Calculated properties

Compound	Space group	Theory	Remark	Energy of mixing from RbK2OCl and CsK2OCl in the P4/mbm structure [meV/atom]
tetragonal K4RbCsO2Cl2	P4/m	r2SCAN	doubtful: the cell and its end members may not have kept one structure	3.293